First-principles data

Q: What does r2SCAN+rVV10 give for Sr2Hg4Nb3O10 [Cmmm]?
A: The magnetic moment is 0.0 μB/atom.

Q: What does HSE06 give for Ag2MgGeSe4 [I-42m]?
A: The magnetic moment is 0.0 μB/atom.